Calculated properties

We ran PET-OMat-S (machine-learned potential) on FeMnPb<sub>4</sub>Se<sub>4</sub>Te<sub>2</sub> [P3m1, No. 156] (SL with (m, n) = (2, 2)) and found that its energy of formation is -0.32 eV per atom. When ordered CsTaSe<sub>1.5</sub>S<sub>1.5</sub> [P3m1, No. 156] (SL with (m, n) = (1, 1)) is calculated with PET-OMat-S (machine-learned potential), the energy of formation is -1.09 eV per atom. When MoSe<sub>4</sub>Ta [P-6m2, No. 187] is calculated with PBE+D3(BJ), the energy of formation is -0.74 eV per atom. When Se<sub>4</sub>TaW [P-6m2, No. 187] is calculated with r²SCAN (remark: doubtful: it includes the strain energy of another functional's geometry), the energy of formation is -0.76 eV per atom. We ran PBE+D3(BJ) on a free-standing 2D crystal of S<sub>2</sub>Ta and found that its energy of formation is -1.04 eV per atom. We ran PBE on CdClHO [P6<sub>3</sub>mc, No. 186] and found that its energy of formation is -1.10 eV per atom. When it is measured, the formation enthalpy is -119 kcal/mol (298 K). We ran MACE-MPA-0 (machine-learned potential) on monoclinic HO<sub>2</sub>Y and found that its energy of formation is -2.80 eV per atom. We ran r²SCAN on AsMgPV [P-6m2, No. 187] (SL with (m, n) = (2, 2)) (remark: doubtful: it includes the strain energy of another functional's geometry) and found that its energy of formation is -0.53 eV per atom.